{"compound": "an O vacancy with added H near the interface of amorphous La2O3 on amorphous SiO2", "system": "0.5 Å into the amorphous La2O3 from interface 1", "method": "TASK", "remark": "one site in one model; a metastable level in HSE06; the glass itself may hold the carrier; includes a wider rearrangement of the stack; the same calculation in HSE06 missed its lab check", "trap energy ET − EV for the +1/0 transition, with respect to the a-La2O3 valence band [eV]": 4.28}